Crystal, Symmetry, Theory, Calculated lowest direct bandgap [eV], Calculated Eg (with SOC) [eV]
Cu2HgSiTe3Se, Cm, hybrid DFT (HSE06), 0.81, 0.56